Simulation summary

Compound	Theory	Remark	Thermochemical threshold energy at 0 K [eV]
gas-phase dissociative electron attachment e⁻ + MoCp2Br → MoCp2⁻ + Br	r2SCAN-D4//ωB97X-D3(BJ)	not checked against measurements	2.52
the gas-phase dissociative ionization e⁻ + HfPh(OMe)3 → Hf(OMe)3⁺ + Ph + 2 e⁻	B2GP-PLYP-D3(BJ)//ωB97X-D3(BJ)	not checked against measurements	9.86